First-principles data

O vacancy close to the interface of a HfO2/SiO2 gate stack on Si0.75Ge0.25(001) biaxially strained to match Si, 0.7 Å into the amorphous SiO2 from interface 1, the upper (001) face of Si0.75Ge0.25 against SiO2, total charge 0, reaction: Si-Si + H2O → Si-OH + H-Si
functional: HISS
remark: one path at one site in one model; not checked against measurements
EIS − E(site⁰) − E(H2O, gas): -0.02 eV
ETS relative to neutral site + H2O(g): 0.80 eV
final-state energy relative to the isolated neutral site and gas-phase H2O: -1.61 eV

intact Al-O bond near the Al2O3/4H-SiC interface on the (0001) face, 1.3 Å into the amorphous Al2O3 from interface 1, the Si face, (0001), of 4H-SiC against Al2O3, total charge 0, reaction: Al-O + H2O → Al-OH + H-O
functional: r²SCAN
remark: one path at one site in one model; an end point may not be fully relaxed; not checked against measurements
EIS − E(site⁰) − E(H2O, gas): -0.40 eV
final-state energy relative to the isolated neutral site and gas-phase H2O: 0.61 eV

normal Si–Si bond in the vicinity of the Si0.75Ge0.25(001)/SiO2 interface (Si0.75Ge0.25 at the in-plane lattice constant of Si), 1.5 Å into the Si0.75Ge0.25 from interface 1, total charge 0, reaction: Si-Si + H2O → Si-OH + H-Si
functional: r²SCAN
remark: one path at one site in one model; not checked against measurements
EIS − E(site⁰) − E(H2O, gas): -0.21 eV
final-state energy relative to the isolated neutral site and gas-phase H2O: -0.24 eV

O vacancy close to the interface of a HfO2/SiO2 gate stack on Si0.5Ge0.5(001) biaxially strained to match Si, 0.7 Å into the amorphous SiO2 from interface 1, the upper (001) face of Si0.5Ge0.5 against SiO2, total charge 0, reaction: Si-Si + H2O → Si-OH + H-Si
functional: HSE
remark: one path at one site in one model; not checked against measurements
EIS − E(site⁰) − E(H2O, gas): 0.04 eV
ETS relative to neutral site + H2O(g): 0.85 eV
final-state energy relative to the isolated neutral site and gas-phase H2O: -1.24 eV

regular Si-O bond near the interface of HfO2/nitrided SiO2 on Si(001), 1.4 Å into the amorphous SiO2 from interface 2, the first interface of SiO2 with HfO2, total charge 0, reaction: Si-O + H2O → Si-OH + H-O
functional: HSE
remark: one path at one site in one model; the reactants have a lower arrangement; not checked against measurements
EIS − E(site⁰) − E(H2O, gas): -0.03 eV

a regular Al-O bond near the interface of SiO2 on the polar faces of Al0.25Ga0.75N, 0.1 Å into the amorphous SiO2 from interface 1, the metal face, (0001), of Al0.25Ga0.75N against SiO2, total charge 0, reaction: Al-O + H2O → Al-OH + H-O
functional: r²SCAN
remark: one path at one site in one model; may include a change elsewhere in the stack; not checked against measurements
EIS − E(site⁰) − E(H2O, gas): -2.30 eV
ETS relative to neutral site + H2O(g): 0.09 eV
final-state energy relative to the isolated neutral site and gas-phase H2O: -0.06 eV

ordinary In–O bond near the interface between the Al2O3 film and the cation-terminated In0.5Ga0.5As(001) surface, 0.5 Å into the amorphous Al2O3 from interface 1, the upper cation-terminated (001) face of In0.5Ga0.5As against Al2O3, total charge 0, reaction: In-O + H2O → In-OH + H-O
functional: HSE
remark: one path at one site in one model; not checked against measurements
EIS − E(site⁰) − E(H2O, gas): 0.62 eV
ETS relative to neutral site + H2O(g): 1.09 eV